[r²SCAN] Cd4Ni2O7 (Cmce, orthorhombic): maximum atom-resolved spin moment = 0.950 Bohr magnetons
[HSE06@PBE] GeSi2C3 (P3m1, trigonal): calculated smallest valence-to-conduction band gap at the same k-point = 4.123 eV